r²SCAN run on Al₈Zr₁₂N₃ (#155) finished: mean atomic volume = 18 Å3/atom
r²SCAN run on Pt₅Y (#191) finished: mean atomic volume = 18 Å3/atom